At the EAM (force field) level, orthorhombic Fe2CoPt [Pmmm, no. 47] shows a frequency of the lowest Γ-point optical mode (negative values denote imaginary frequencies) of 86.35 cm⁻¹.
According to PET-OMat-S (machine-learned potential), RuNiSi4 [R-3m] has a frequency of the lowest Γ-point optical mode (negative values denote imaginary frequencies) of 85.92 cm⁻¹.